First-principles data

| crystal | case | functional | remark | ¹⁷O QCC (C_Q) [MHz] | ηQ |
|---|---|---|---|---|---|
| a-InGaZnO4 cooled at a rate of 270 × 10¹² K/s | O atom (neighbours Ga at 1.82 Å (which has 3 O), Zn at 1.95 Å (4 O), In at 2.18 Å (6 O); 2.9 Å from the defect) at interstitial H (charge -1; as H on metal; nearest metals Ga at 1.6 Å, Ga at 2.3 Å, In at 2.5 Å, Ga at 3.0 Å and Ga at 3.2 Å) | HSE06 on r²SCAN geometries | such values missed their lab check; a learned potential made the glass; usually not the lowest form at this charge | 6.30 | 0.26 |